Simulation summary

## H$_{3}$PO$_{4}$-assisted hydrolysis of the Si–O bond in Si(CH$_{3}$)(OH)$_{2}$-OSiH$_{3}$ (a low-k organosilicate cluster model) in aqueous solution, associative attack at 1 molar etchant, with 3 more water molecules included explicitly
ωB97M-V/C-PCM//B3LYP-D4 results
remark: this method missed its lab check
Gibbs energy of the reactant complex relative to the separated reactants (25 °C): 14.5 kJ/mol
Gibbs energy of the first transition state relative to the separated reactants (Si-O forms, 25 °C): 80.5 kJ/mol
Gibbs energy of the intermediate relative to the separated reactants (adduct, 25 °C): 82.6 kJ/mol
Gibbs energy of the second transition state relative to the separated reactants (Si-O breaks and 2 H transfers, 25 °C): 101.0 kJ/mol
Gibbs energy of the product complex relative to the separated reactants (25 °C): 45.7 kJ/mol

## SiO$_{2}$ in the amorphous state, one Ne atom
transition-state theory on r2SCAN+rVV10 results
remark: not checked against measurements; a learned potential made the glass; uncertain by an order of magnitude or more
log10 of the permeability in mol/(m s Pa) (dilute gas, 25 °C, median over 5 cells): -18.3

## hydrolytic cleavage by liquid water of the Si–N bond in Si(NHSiH$_{3}$)(OSiH$_{3}$)(OH)-NHSiH$_{3}$ (a molecular model of SiO_xN_y), associative pathway in pure water, 3 extra explicit H2O
ωB97M-V/SMD//B3LYP-D4 results
remark: this method missed its lab check; in ωB97M-V/SMD it lies below a neighboring minimum, so is no barrier from that side
Gibbs energy of the first transition state relative to the separated reactants (Si-O forms and 2 H transfers, 25 °C): 85.7 kJ/mol
Gibbs energy of the second transition state relative to the separated reactants (H transfer, 25 °C): 83.0 kJ/mol
Gibbs energy of the third transition state relative to the separated reactants (Si-N breaks, 25 °C): 23.4 kJ/mol

## monoclinic hafnium dioxide, H$_\text{i}$-V$_\text{O}$ pair, charge -1, on the O site with 4 Hf at 2.14 to 2.25 Å, atom: O with 4 Hf at 2.09 to 2.28 Å, 2.2 Å from the defect
r2SCAN ΔSCF results
remark: such values missed their lab check
core-level O 1s binding-energy shift (relative to the same site in the perfect crystal): -0.53 eV
core-level O 1s binding-energy shift (relative to the mean over O's sites in the perfect crystal): -0.28 eV
initial-state part of the O 1s shift (relative to the same site in the perfect crystal): -0.44 eV
final-state (screening) part of the O 1s shift (relative to the same site in the perfect crystal): -0.09 eV

## α-Al$_{2}$O$_{3}$(0001) (hydroxylated, bridging OH: 15.3 nm⁻²), band of the bend of OH bonded to two Al (the 3rd highest in wavenumber of 3 such; one mode per cell) at the reacting site before the step O-H* + MoCl5 → O-MoCl4* + HCl, 1.4 nm² surface cell
r2SCAN+rVV10 results
remark: such values missed their lab check in r2SCAN+rVV10; less sure, as it couples to atoms that were held
harmonic wavenumber: 759 cm-1
harmonic wavenumber with D in place of H: 603 cm-1

## amorphous Ga-Zn oxide (Ga:Zn = 5:1), O atom (bonded to 3 Ga; 4.00 Å from the defect) at interstitial H (charge -1; as H on metal; nearest metals Ga at 1.6 Å, Ga at 2.4 Å, Ga at 2.9 Å, Ga at 3.0 Å and Zn at 3.1 Å)
HSE06 on r2SCAN geometries results
remark: such values missed their lab check; a learned potential made the glass; usually not the lowest form at this charge; the sign means little, as η is near 1
quadrupole coupling C_Q of ¹⁷O: -5.07 MHz

## gaseous CFCl, name: chlorofluoromethylene
ωB97M-V//ωB97X-D3(BJ) results
ground-state spin multiplicity: 1

## overlayer of (CH$_{3}$)$_{3}$CN on Al-terminated Al$_{3}$Ta(110), supercell area of 1.86 nm²
rev-vdW-DF2 results
remark: lies above a mixture of thinner and denser layers in rev-vdW-DF2
work function (3.8 per nm²): 2.98 eV

## bare Co(0001), ordered monolayer of the carboxylic acid C9H18O2 (R-COOH → RCOO* + ½ H2, R = octyl), 4.76 molecules per nm², 1 per cell
rev-vdW-DF2 results
remark: this kind of calculation missed its lab check
monolayer thickness (from the uncoated surface's top atom to the molecules', not counting H): 11.1 Å

## gas-phase dissociative electron attachment e⁻ + InH3(NMe3) → InH2(NMe3)⁻ + H
r2SCAN-D4//ωB97X-D3(BJ) results
remark: not checked against measurements
thermochemical threshold energy at 0 K: 2.24 eV

## dissociation of adsorbed CH$_{3}$NCH$_{2}$ into adsorbed CH$_{3}$NCH and H on the Si/Ti-terminated Ti$_{5}$Si$_{3}$(0001) surface
harmonic transition-state theory on optB88-vdW//rev-vdW-DF2 results
remark: the same calculation in rev-vdW-DF2 missed its lab check on barriers; the program warned about an electronic state
log10 of the forward rate constant in s⁻¹ (200 °C): 9.7
log10 of the forward rate constant in s⁻¹ (300 °C): 10.3
log10 of the forward rate constant in s⁻¹ (400 °C): 10.8
log10 of the backward rate constant in s⁻¹ (300 °C, per site at unit coverages): -3.6
log10 of the reaction probability per collision from the gas (300 °C): 0.0

## gaseous SiH2(NMe2)2, name: bis(dimethylamino)silane
binary-encounter-Bethe (BEB) theory on Hartree-Fock orbitals with an ωB97M-V threshold results
remark: not checked against measurements
total electron-impact ionization cross section at 70 eV: 19.0 Å²
total electron-impact ionization cross section at 100 eV: 18.5 Å²
total electron-impact ionization cross section at 200 eV: 14.7 Å²
total electron-impact ionization cross section at 500 eV: 8.56 Å²
total electron-impact ionization cross section at 1000 eV: 5.17 Å²

## gallium(III) nitride, N$_\text{i}$-Al$_\text{Ga}$ pair, charge +1, spin 1, about Cs symmetry, nucleus: Al with 4 N at 1.85 to 1.90 Å, part of the defect, 2.69 Å from the atom with the most spin
HSE06 results
remark: the isotropic part lacks core polarization
isotropic ²⁷Al hyperfine coupling a: 26.8 MHz
axial ²⁷Al hyperfine coupling b (A∥ = a + 2b): 4.27 MHz

## the gas-phase oxidative addition PtCl2(CO) + N2H4 → Pt(NH2)2Cl2(CO)
r2SCAN-D4//ωB97X-D3(BJ) results
remark: the same calculation in ωB97M-V missed its lab check on activation energies; spin-contaminated
activation enthalpy at 298 K (from separated reactants, singlet path): 9.7 kJ/mol

## the reaction NH3* + I* → NH2* + HI* on Si-terminated tetragonal MoSi2(112)
harmonic transition-state theory on rev-vdW-DF2 results
remark: this method missed its lab check on barriers
log10 of the backward rate constant in s⁻¹ (300 °C, per site at unit coverages): 12.1

## aqueous Si–N cleavage of the Si(OH)$_{3}$-N(SiH$_{3}$)$_{2}$ cluster model of SiN_x with water as the reactant and H$_{3}$PO$_{4}$ as the promoter, associative attack at 1 molar etchant, with 3 more water molecules included explicitly
ωB97M-V/SMD//B3LYP-D4 results
remark: this method missed its lab check; ωB97M-V's Si-N barriers are far below those from measured etch rates
gas-phase electronic part of the Gibbs energy barrier at 25 °C: -16.0 kJ/mol
continuum solvation part of the Gibbs energy barrier at 25 °C: 20.2 kJ/mol
zero-point part of the Gibbs energy barrier at 25 °C: 12.5 kJ/mol
thermal enthalpy part of the Gibbs energy barrier at 25 °C: -3.4 kJ/mol
entropic (-TΔS) part of the Gibbs energy barrier at 25 °C: 63.4 kJ/mol

## Si$_{3}$Ge:Ga (P-4m2, [Ga] = 3.8×10²⁰ cm⁻³, 1.04% of Si sites), ordered alloy, periodic array of neutral dopants, site beside 2 Si and 2 Ge, at the undoped r2SCAN lattice, site symmetry mm2, no spin-orbit coupling
TASK on r2SCAN geometries results
remark: not checked against measurements; another form is close in energy, and other methods may prefer it
Fermi level below the valence band edge (undoped host with as many holes in jellium): 0.209 eV

## a free-standing (110) film of 8 cation layers cut from monoclinic (P21/c) ZrO2, with 2 H2O taken up on each face per 39 Å² cell
one-shot HSE06 on r2SCAN+rVV10 orbitals and geometries results
remark: not checked against measurements; sensitive to the arrangement of H; the k-mesh can miss a band edge
electron affinity (from the bulk band edge, mean of both faces): 1.27 eV

## aqueous Ga-N scission with H$_{3}$PO$_{4}$ as the etching species (Ga(OH)$_{2}$(H$_{2}$O)-NH$_{2}$ cluster for GaN), 3 additional explicit H₂O, etchant at 1 mol L⁻¹, path starting with binding of the new group at the metal center
ωB97M-V/SMD//B3LYP-D4 results
remark: this method missed its lab check; the metal has fewer neighbors than in many solids, so may react far more easily than its film; the metal may hold too few waters; ωB97M-V's barriers on metals are below measured ones
Gibbs energy barrier at 25 °C (largest rise from the reactants or any minimum reached first): 50.3 kJ/mol
log10 of the Eyring rate per bond in s⁻¹ (25 °C, 1 mol/L of etchant): 4.0

## tetragonal titanium trialuminide (I4/mmm, #139), vacancies created by randomly removing Ti atoms, D0₂₂-type, defect concentration 25% on the titanium sublattice, 6.2 per 100 sites overall, no phonons, direction-averaged
r2SCAN + Kubo-Greenwood on PBEsol geometries results
remark: not checked against measurements
residual resistivity: 135 μΩ cm
residual resistivity per defect concentration: 22 μΩ cm per % of sites

## a-InGaZnO$_{4}$ (low density, 4.75 g/cc), O atom (bonded to 2 In and 1 Ga; 3.06 Å from the defect) at interstitial H (charge -1; as a hydroxyl; nearest metals Zn at 2.4 Å, In at 2.5 Å, Zn at 2.5 Å, Zn at 2.9 Å and Ga at 3.1 Å)
LAK on r2SCAN geometries results
remark: such values missed their lab check; a learned potential made the glass; metals trap two of the electrons, and in HSE06 such forms are almost never as stable as charge +1
quadrupole coupling C_Q of ¹⁷O: 4.62 MHz

## (0001)-oriented 4H-SiC with bilayer surface steps and an adlayer of H, band of the Si-H stretch of SiH bonded to three C (one mode per cell) at the reacting site before the step H* + H* → H2(g) (at an atom of a step's edge and the lower terrace's nearest (C-H and Si-H); with very narrow terraces), 2.6 nm² surface cell
PBEsol results
remark: not checked against measurements
infrared intensity (per cell, field normal to the surface): 9.3 km/mol

## H_i in a-In-Zn-O (In:Zn = 5:1), in charge state +1, bonded as H–O(In)3 with O–In distances 2.18, 2.29, 2.56 Å, next O 1.98 Å from H
r²SCAN results
remark: a learned potential made the glass; this method's wavenumbers just missed their lab check
harmonic O-H stretch wavenumber: 3543 cm-1
O-H bond length: 0.975 Å
Bader charge of H: 0.60 e

## amorphous In-Ga-Zn oxide (In:Ga:Zn = 3:1:1), In atom (neighbours O at 2.05, 2.12, 2.18 and 2.19 Å; H at 1.72 Å; nearest metal In at 3.02 Å; 1.72 Å from the defect) at an O vacancy holding one H (charge 0; as H on metal; the missing O was bonded to 3 In and 1 Ga; nearest metals Ga at 1.6 Å, In at 2.3 Å, In at 2.5 Å, In at 3.6 Å and Ga at 3.8 Å)
HSE06 on r2SCAN geometries results
remark: a learned potential made the glass; it may ionize in a larger cell; this form is never the stable one in HSE06
net s spin on the atom (in its PAW sphere): -0.004 electrons
net p spin on the atom (in its PAW sphere): 0.003 electrons
net d spin on the atom (in its PAW sphere): 0.008 electrons

## a-InGaZnO (In:Ga:Zn = 2:3:1) with one O atom replaced by F, O site, pre-defect bonds 1.87/1.93 Å to Ga and 2.18 Å to In, E$_{F}$ = E$_{C}$, vs. ½F$_{2}$ and ½O$_{2}$
r²SCAN results
remark: a learned potential made the glass; not checked against measurements; one site in one model
formation energy (charge +1): -1.12 eV

## splitting of chemisorbed C$_{2}$H$_{4}$ into adsorbed CH$_{2}$CH and a hydrogen adatom on Si-terminated WSi$_{2}$(112) with the tetragonal structure
rev-vdW-DF2 results
C-H distance in the transition state (breaking bond): 1.72 Å
magnitude of the transition state's imaginary frequency (rigid slab): 655 cm-1
net Bader charge on the adsorbate in the transition state: -1.69 e
zero-point correction to the forward barrier: -0.17 eV

## gaseous ZrF4(OH2), name: aquatetrafluorozirconium
binary-encounter-Bethe (BEB) theory on Hartree-Fock orbitals with an ωB97M-V threshold results
remark: not checked against measurements; its ionization threshold is unsure; Hartree-Fock's electronic state may differ from DFT's
total electron-impact ionization cross section at 200 eV: 8.39 Å²
total electron-impact ionization cross section at 500 eV: 5.60 Å²
total electron-impact ionization cross section at 1000 eV: 3.58 Å²

## aqueous conversion of [MoO3(C2H3O2)(OH)]²⁻ (distorted trigonal bipyramidal, singlet, ligand bound by 1 carboxyl O) to [MoO3(C2H3O2)(OH)(H2O)]²⁻ (octahedral, singlet, ligand bound by 1 carboxyl O), balanced by liquid water; ligand, in any protonation state: acetate
PBE0-D3(BJ)/SMD//B3LYP-D4 with no outer waters results
remark: not checked against measurements
standard Gibbs energy change at 25 °C: 21.0 kJ/mol

## elemental silicon, O$_\text{i}$-Sb$_\text{Si}$ pair, charge +1, C1 but nearly Cs symmetry, local vibrational mode: the 2nd highest of 2, mostly of atoms other than the defect's O
RPBE at r2SCAN's lattice results
harmonic wavenumber (64-site cell, one k-point): 607 cm-1

## gaseous PCl3⁺, doublet, cation of: phosphorus trichloride
ωB97X-D3(BJ) results
P-Cl distance (center to ligand): 1.942 Å
Cl-P-Cl angle: 111 degrees

## gaseous C6F6, name: hexafluorobenzene
binary-encounter-Bethe (BEB) theory on Hartree-Fock orbitals with an ωB97M-V threshold results
remark: not checked against measurements
electron energy at the peak of the ionization cross section: 110 eV

## an isolated pair of neutral Na and Ta atoms, lowest electronic state found, the interaction energy over the bare nuclei's repulsion
scalar-relativistic r2SCAN results
remark: not checked against measurements; lacks spin-orbit coupling, which matters here
screening function (1.5 Å apart): 0.00156
screening function (1.6 Å apart): 0.00114
screening function (1.8 Å apart): 0.000625
screening function (2 Å apart): 0.000339
screening function (2.2 Å apart): 0.000119
screening function (2.4 Å apart): -2.56e-05